[PBEsol] Ta₂S₅ (space group No. 15): formation energy per atom = -0.79 eV per atom
[PBEsol+DMFT] Ge₂MnSe₄ (space group No. 166): maximum PM-phase persistent d-shell moment = 3.875 μB, largest instantaneous d-shell moment m_inst = 4.005 μB